| Crystal | Functional | Remark | Result |
|---|---|---|---|
| melt-quenched amorphous Si₅₅H₃₇N₈ (mass density 1.890 g cm⁻³) | r2SCAN | a learned potential made the glass | static dielectric constant 9.87 |
| amorphous Zn66In18Ga16 oxide | r2SCAN | a learned potential made the glass | static dielectric constant 14.1 |
| melt-quenched amorphous (TiO₂)₀.₇₀₁(La₂O₃)₀.₂₉₉ | r2SCAN with HSE06's shift | a learned potential made the glass | calculated band gap energy by the Tauc method 4.46 eV; n(633 nm) 2.171 |
| melt-quenched amorphous (HfO₂)₀.₅(SiO₂)₀.₂₄(BaO)₀.₁₅(TiO₂)₀.₁₁ | r2SCAN | a learned potential made the glass | static dielectric constant 13.6 |
| amorphous Ga43Mg22Zn22Sn13 oxide | r2SCAN with HSE06's shift | a learned potential made the glass | n(633 nm) 1.898 |
| a-Co₅₃Fe₂₇Zr₁₄Si₆ (at.%) | r2SCAN | a learned potential made the glass | density ρ 7.898 g/cm3; ⟨CN⟩ 12.5; average nearest-neighbor bond length 2.630 Å; ΔE_form -0.0638 eV per atom |
| melt-quenched amorphous (HfO₂)₀.₇₁₁(Ta₂O₅)₀.₂₀₅(GeO₂)₀.₀₈₄ | r2SCAN+rVV10 | a learned potential made the glass | density ρ 8.332 g/cm3; Young's modulus E 114 GPa; ⟨CN_cation⟩ 6.02; average nearest-neighbor bond length 2.050 Å; ΔE_form -3.33 eV per atom |
| a-Fe₆₃Hf₂₀B₁₇ (at.%) | r2SCAN | a learned potential made the glass | density ρ 9.582 g/cm3; ⟨CN⟩ 11.8; average nearest-neighbor bond length 2.596 Å; ΔE_form -0.0284 eV per atom |
| amorphous Si80P20 oxide | r2SCAN with HSE06's shift | a learned potential made the glass | calculated band gap energy by the Tauc method 7.84 eV; n(633 nm) 1.473 |
| melt-quenched amorphous Ge₃₀Sb₂₂Te₄₈ (at.%) | r2SCAN+D3 | a learned potential made the glass | energy of formation per atom 0.0421 eV per atom |
| melt-quenched amorphous Ge₂₃Sb₁₈Te₄₈Se₁₁ (at.%) | r2SCAN | a learned potential made the glass | static dielectric constant 31.0 |
| melt-quenched amorphous La₀.₆₄Hf₀.₁₆Al₀.₁₂Si₀.₀₈O₁.₃₇N₀.₁₇ | r2SCAN | a learned potential made the glass | static dielectric constant 22.2 |
| melt-quenched amorphous Al₀.₅₃Mg₀.₄₇O₁.₁₄N₀.₀₉ | r2SCAN | a learned potential made the glass | static dielectric constant 8.92 |
| melt-quenched amorphous Si₀.₇Y₀.₃O₁.₁₁N₀.₅ | r2SCAN | a learned potential made the glass | static dielectric constant 9.83 |
| melt-quenched amorphous ZnO–Ga₂O₃–In₂O₃ (76.5 mol% ZnO, 19.1 mol% Ga₂O₃, 4.3 mol% In₂O₃) | r2SCAN+rVV10 | a learned potential made the glass | density ρ 5.522 g/cm3; Young's modulus E 94.4 GPa; ⟨CN_cation⟩ 4.31; average nearest-neighbor bond length 1.965 Å; ΔE_form -1.72 eV per atom |
| melt-quenched amorphous C₅₉H₂₃B₁₈ (mass density 2.281 g cm⁻³) | r2SCAN with HSE06's shift | a learned potential made the glass; this method failed a lab check: refractive index | n(633 nm) 2.837 |